YFCl<sub>2</sub> in P6<sub>3</sub>/mmc was studied in LDA (remark: without LO-TO splitting), where its top zone-centre optical mode equals 419 cm^-1. Hf<sub>2</sub>RuAu in Fm-3m was studied in r2SCAN, where its theoretical density equals 14.95 g cm⁻³, its mean nearest-neighbour distance equals 2.869 Å, its a-axis length equals 6.627 Å and its average Au-site bond length (8 nearest neighbors) equals 2.869 Å. LiRh<sub>2</sub>NiC in P4/mmm was studied in HSE06, where its DOS near E<sub>F</sub> (about ±0.2 eV) equals 0.620 states/eV per atom. Within r2SCAN, BaSrBi<sub>2</sub>S<sub>5</sub> in Cm (applied [100]–[010] shear of +3.6%) is found to have a mean nearest-neighbour distance of 2.812 Å, a minimum first-shell coordination distance d<sub>min</sub> of Sr of 2.990 Å and a distance from Sr to its farthest first-shell neighbor of 3.334 Å. TlPdF<sub>3</sub> in Pm-3m was studied in PBEsol, where its computed band-gap energy equals 0.00 eV. Within PBEsol, Fr3At2IBr3Cl3 in Cm is found to have a ΔE<sub>f</sub> of -1.19 eV/atom. Within PET-OMAD-S (machine-learned potential), ZrCuSn in P6<sub>3</sub>mc (biaxial ε<sub>∥</sub> = +1%, (0001) plane) is found to have a volume per atom of 18.5 Å³ per atom. TiTaGaC in P-3m1 (at the lattice parameters of HfTaGaC) was studied in PBEsol+DMFT, where its highest long-lived on-site d-electron moment in the paramagnetic (PM) phase equals 0.042 μB, its instantaneous d-shell moment (maximum over sites) equals 1.558 μB and its effective mass enhancement equals 1.048. Within vdW-DF-cx, ScTiN<sub>2</sub> in R-3m is found to have a DOS near E<sub>F</sub> (about ±0.2 eV) of 0.326 states/eV per atom and a mean carrier speed at the Fermi energy of 5.761 10⁵ m/s. Mg<sub>2</sub>Zn<sub>3</sub>CdO<sub>6</sub> in P1 was studied in HSE06 (remark: doubtful: it includes the strain energy of another functional's geometry), where its formation energy referenced to the Cc phases of MgZn<sub>2</sub>O<sub>3</sub> and MgCd<sub>2</sub>O<sub>3</sub> equals 11.43 meV atom⁻¹. CdHg<sub>3</sub>ZnS<sub>5</sub> in R3m was studied in PBEsol, where its incompressibility equals 63 GPa. YScCu2O2S2 in P4mm was studied in HSE06, where its computed lowest direct band-gap energy E<sub>dir</sub> equals 2.602 eV. Zr<sub>5</sub>VAu<sub>2</sub> in P-4m2 was studied in PBEsol (remark: not the ground state), where its ΔE<sub>f</sub> equals -0.30 eV/atom. Within PBEsol, Sc<sub>3</sub>C<sub>2</sub> in R-3m is found to have a ΔE<sub>f</sub> of -0.49 eV/atom. Within r2SCAN, stannite Cu2CdSiTe4 in I-42m is found to have a volume per atom of 28.0 Å³ per atom. Within PBEsol, Mg<sub>2</sub>SiTeSe<sub>3</sub> in Cm (remark: doubtful) is found to have a directional harmonic mean hole mass ⟨1/m<sub>h</sub>*⟩⁻¹ of 0.853 m_e.